| crystal | space group | system | theory | result |
|---|---|---|---|---|
| Ca4Al4P4CN3 | I4mm | - | r2SCAN-L | computed band gap 0.0 eV |
| NiVSi | Pnma, orthorhombic | under +2.25% shear between [001] and [100] | TASK | density of states within about 0.4 eV of the Fermi level 0.697 states/eV per atom |